the study of a defect in DD-RSH-CAM (with r²SCAN+rVV10's lattice and size correction) gives interstitial Cl in Cd3TeS2 (Fdd2) a donor ionisation energy E$_C$ − E$_D$ calculated with DD-RSH-CAM of 0.71 eV, a DD-RSH-CAM acceptor ionisation energy of the defect, measured from the valence band edge of 1.39 eV and a min(E$_T$ − E$_V$, E$_C$ − E$_T$) for the deepest defect level in DD-RSH-CAM of 0.71 eV.

the study of a defect in DD-RSH-CAM (with r²SCAN+rVV10's lattice and size correction) gives a native Cd interstitial in ordered Cd$_{0.75}$Zn$_{0.25}$Se (P$\bar{4}$3m) a donor ionisation energy E$_C$ − E$_D$ calculated with DD-RSH-CAM of 0.07 eV and a min(E$_T$ − E$_V$, E$_C$ − E$_T$) for the deepest defect level in DD-RSH-CAM of 0.07 eV.

the study of a defect in DD-RSH-CAM (with r²SCAN+rVV10's lattice and size correction) gives interstitial Pd in monoclinic As2Se3 (P21/c) a donor ionisation energy E$_C$ − E$_D$ calculated with DD-RSH-CAM of 0.92 eV and a min(E$_T$ − E$_V$, E$_C$ − E$_T$) for the deepest defect level in DD-RSH-CAM of 0.92 eV.

the study of a defect in DD-RSH-CAM (with r²SCAN's lattice and size correction) predicts that Ta on Mo's site in Sr3MoO6 (R-3) has a donor ionisation energy E$_C$ − E$_D$ calculated with DD-RSH-CAM of 3.48 eV, a DD-RSH-CAM acceptor ionisation energy of the defect, measured from the valence band edge of 2.23 eV and a min(E$_T$ − E$_V$, E$_C$ − E$_T$) for the deepest defect level in DD-RSH-CAM of 2.23 eV.

the study of a defect in DD-RSH-CAM (with r²SCAN's lattice and size correction) gives interstitial Al in MgCdSi2As4 (I-4) a donor ionisation energy E$_C$ − E$_D$ calculated with DD-RSH-CAM of 0.33 eV, a DD-RSH-CAM acceptor ionisation energy of the defect, measured from the valence band edge of 1.61 eV and a min(E$_T$ − E$_V$, E$_C$ − E$_T$) for the deepest defect level in DD-RSH-CAM of 0.93 eV.

the study of a defect in DD-RSH-CAM (with r²SCAN+rVV10's lattice and size correction) predicts that interstitial As in Ba2AsS3I (Pnma) has a donor ionisation energy E$_C$ − E$_D$ calculated with DD-RSH-CAM of 2.07 eV, a DD-RSH-CAM acceptor ionisation energy of the defect, measured from the valence band edge of 2.06 eV and a min(E$_T$ − E$_V$, E$_C$ − E$_T$) for the deepest defect level in DD-RSH-CAM of 2.06 eV.

the study of a defect in DD-RSH-CAM (with r²SCAN+rVV10's lattice and size correction) gives an As dopant on an In site in indium phosphide (InP) a donor ionisation energy E$_C$ − E$_D$ calculated with DD-RSH-CAM of 0.44 eV and a min(E$_T$ − E$_V$, E$_C$ − E$_T$) for the deepest defect level in DD-RSH-CAM of 0.72 eV.

the study of a defect in DD-RSH-CAM (with r²SCAN+rVV10's lattice and size correction) predicts that F in an interstitial position in octasulfur monoxide (S$_8$O) (Pca2$_1$) has a donor ionisation energy E$_C$ − E$_D$ calculated with DD-RSH-CAM of 2.64 eV, a DD-RSH-CAM acceptor ionisation energy of the defect, measured from the valence band edge of 2.77 eV and a min(E$_T$ − E$_V$, E$_C$ − E$_T$) for the deepest defect level in DD-RSH-CAM of 1.80 eV.

the study of a defect in DD-RSH-CAM (with r²SCAN's lattice and size correction) predicts that a native O interstitial in MgCa$_2$O$_3$ (P$\bar{3}$m1) has a donor ionisation energy E$_C$ − E$_D$ calculated with DD-RSH-CAM of 5.86 eV, a DD-RSH-CAM acceptor ionisation energy of the defect, measured from the valence band edge of 4.80 eV and a min(E$_T$ − E$_V$, E$_C$ − E$_T$) for the deepest defect level in DD-RSH-CAM of 2.78 eV.

the study of a defect in DD-RSH-CAM (with r²SCAN+rVV10's lattice and size correction) predicts that a vacant O site in ilmenite-type magnesium metastannate (R$\bar{3}$) has a donor ionisation energy E$_C$ − E$_D$ calculated with DD-RSH-CAM of 2.29 eV and a min(E$_T$ − E$_V$, E$_C$ − E$_T$) for the deepest defect level in DD-RSH-CAM of 2.57 eV.

the study of a defect in DD-RSH-CAM (with r²SCAN's lattice and size correction) predicts that an In dopant on a Mg site in ordered Mg$_{0.25}$Zn$_{0.75}$S (P$\bar{4}$3m) has a donor ionisation energy E$_C$ − E$_D$ calculated with DD-RSH-CAM of 0.37 eV, a DD-RSH-CAM acceptor ionisation energy of the defect, measured from the valence band edge of 3.99 eV and a min(E$_T$ − E$_V$, E$_C$ − E$_T$) for the deepest defect level in DD-RSH-CAM of 0.37 eV.

the study of a defect in DD-RSH-CAM (with r²SCAN's lattice and size correction) gives Mg in an interstitial position in 2H-silicon carbide a donor ionisation energy E$_C$ − E$_D$ calculated with DD-RSH-CAM of 0.31 eV and a min(E$_T$ − E$_V$, E$_C$ − E$_T$) for the deepest defect level in DD-RSH-CAM of 0.31 eV.